Computed values

MgHF (space group Pmn21) by CHGNet 0.3.0 (machine-learned potential) -> atomic volume 11.2 Å3/atom
C6H6N2O4Se (space group Cc, no. 9) by rVV10 -> bulk modulus B 18 GPa
NiAgGa4 (space group P4/mmm, no. 123), -2% uniaxial strain along [001] by BEEF-vdW -> atomic volume 18.1 Å3/atom
NbRe2Se2Te4 (space group P3m1) by optPBE-vdW -> total magnetic moment per atom 0.12 μB/atom